Al [Fm-3m], substitutional Os (Al site) at the 1/2⟨110⟩ dislocation of 60° character, b = 1/2⟨110⟩, ξ ∥ ⟨110⟩, (111) glide plane, defect repeated periodically every 8.5 Å along the line; PBEsol; nearest-neighbor distance of Os at the dislocation core 2.62 angstrom; net charge of Os at the dislocation core from Löwdin population analysis 0.13 e; distance of the lowest-energy site from the dislocation core centre 2.9 angstrom; ΔV/V (Voronoi) of its most favorable site in the clean core -2.3 %